Simulation summary

compound, system, theory, remark, (0/-1) charge transition level above the a-InGaZnO4 VBM [eV]
interstitial O near the interface of amorphous SiO2 on amorphous InGaZnO4 (model 2), "6.3 Å into the amorphous InGaZnO4 from interface 2, bonded to 1 Ga + 1 In + 1 Zn at charge +2, bonded to 1 Ga + 1 In + 1 Zn at charge -2", TASK, one site in one model; a metastable level in HSE06; the glass itself may hold the carrier; the defect moves or rebonds away from this site; its depth differs with its charge; the same calculation in HSE06 missed its lab check, 0.81